monoclinic zirconium vanadium carbide (Zr2V2C3) (C2/m, monoclinic) by DFT (r2SCAN) (remark: metallic, and in good metals electrons carry most of the heat) → bulk over shear modulus 1.76, longitudinal sound speed 7.76 km/s, transverse sound speed 4.41 km/s, mean sound speed 4.91 km/s, Debye temperature 631 K, minimum lattice thermal conductivity 1.7 W/(m K)
tetragonal calcium nickel platinum germanide (Ca2Ni4PtGe3) (P-4m2, tetragonal) by hybrid DFT (HSE06) → calculated band gap 0.0 eV
monoclinic GeN2Zn (P2_1/c, monoclinic) by DFT (r2SCAN) → formation energy -0.3 eV per atom
tetragonal Pd9InAl2 intermetallic (P4/mmm, tetragonal) by DFT (r2SCAN) → reflectance (450 nm) 61 %, reflectance (550 nm) 66 %, reflectance (633 nm) 63 %, reflectance (650 nm) 62 %
orthorhombic Mg3Ir4Sn intermetallic (Pmmm, orthorhombic) by DFT (r2SCAN) → elastic constant (C11) 275 GPa, elastic constant (C12) 126 GPa, elastic constant (C13) 126 GPa, elastic constant (C22) 316 GPa, elastic constant (C23) 82.7 GPa, elastic constant (C33) 309 GPa
orthorhombic NbFeGa intermetallic (Imma, orthorhombic) by DFT (r2SCAN) → colour CIELAB (L*) 78, colour CIELAB (a*) 2, colour CIELAB (b*) 1, colour CIELAB (C*) 2
monoclinic platinum telluride (Pt2Te) (C2/m, monoclinic) by DFT (r2SCAN) → formation energy -0.2 eV per atom
trigonal La6Co2Pt intermetallic (P-31m, trigonal) by r2SCAN+rVV10 → net magnetic moment 0.0 μB per atom
C10H10B2N4 (P21/m) by r2SCAN+rVV10 → mean electron effective mass 6.00 electron masses
Cs3Ta2Ni3S8 (C2) by r2SCAN+rVV10 → nearest neighbours (Ni–S) 2.26 Å, nearest neighbours (Ta–S) 2.27 Å, nearest neighbours (Cs–S) 3.44 Å
tetragonal yttrium iridium copper germanide (YIrCuGe2) (I-4m2, tetragonal) by DFT (r2SCAN) (remark: metallic, and in good metals electrons carry most of the heat) → bulk over shear modulus 3.36, longitudinal sound speed 4.43 km/s, transverse sound speed 2.04 km/s, mean sound speed 2.30 km/s, Debye temperature 265 K, minimum lattice thermal conductivity 0.71 W/(m K)
orthorhombic V12FeSn3 intermetallic (Pmmm, orthorhombic) by DFT (r2SCAN) → sizes of spin moments (with spin-orbit coupling, Fe) 2.06 μB, net spin moment (with spin-orbit coupling) 1.46 μB per formula unit
orthorhombic C5H9N2O8Tm (C222_1, orthorhombic) by r2SCAN+rVV10 → mean Bader basin volume (N) 17.2 Å³, mean Bader basin volume (H) 4.5 Å³, mean Bader basin volume (Tm) 11.8 Å³, mean Bader basin volume (C) 6.4 Å³, mean Bader basin volume (O) 15.0 Å³
cubic Ta2NbMo intermetallic (Fm-3m, cubic) by DFT (r2SCAN) → shear modulus 50.4 GPa, Young's modulus 140 GPa, Poisson ratio 0.39, density 13.2 g/cm³, hydrostatic bulk modulus 213 GPa, universal anisotropy index 0.55
monoclinic lithium nickel oxide (Li2NiO3) (C2/m, monoclinic) by r2SCAN+U → electron mass (at 9° from [101]) 1.2 m_e, electron mass (along b) 2.3 m_e, electron mass (at 10° from [10−1]) 3.7 m_e
orthorhombic vanadium oxide (V2O5) (Fdd2, orthorhombic) by DFT (r2SCAN) → electron mass (along b) 1.8 m_e, electron mass (along a) 1.9 m_e, electron mass (along c) 14 m_e
rhombohedral potassium lead indium bromide (K3PbIn3Br8) (R-3m, rhombohedral) by r2SCAN+SOC → valence spin splitting 0.00 meV, valence spin splitting coefficient α 0.00 eV Å, conduction spin splitting 0.00 meV, conduction spin splitting coefficient α 0.00 eV Å
tetragonal Ni6Cu2Al intermetallic (P4_2/mnm, tetragonal) by DFT (r2SCAN) → mean Bader charge (Ni) -0.27 e, mean Bader charge (Cu) -0.21 e, mean Bader charge (Al) 2.01 e
orthorhombic yttrium gold oxide (YAuO3) (Pbcm, orthorhombic) by DFT (r2SCAN) → gap slope with pressure 16.0 meV/GPa, calculated gap slope with log volume -1.98 eV, calculated least direct gap slope with log volume -2.09 eV, hydrostatic bulk modulus 124 GPa
Ca2Pt4CuAs3 (P-4m2) by DFT (r2SCAN) → volume 19 Å³ per atom
trigonal strontium palladium platinum silicide (SrPdPt2Si2) (P-3m1, trigonal) by DFT (r2SCAN) → nearest neighbours (Pt–Si) 2.42 Å, nearest neighbours (Pd–Si) 2.73 Å, nearest neighbours (Sr–Pt) 3.35 Å
monoclinic N2OZr2 (Cm, monoclinic) by DFT (r2SCAN) → electron density of states mass 1.8 m_e, effective density of conduction states at 300 K 6.1e+19 per cm³, distance to the next conduction band 0.46 eV, hole mass 1.7 m_e, hole density of states mass 2.0 m_e, effective density of valence states at 300 K 6.9e+19 per cm³
Zn2Ga7Al2 (C2/m) by DFT (r2SCAN) → density 5.71 g/cm³
Sb5Se5S2 (C2/m) by r2SCAN+rVV10 → formation energy -0.2 eV per atom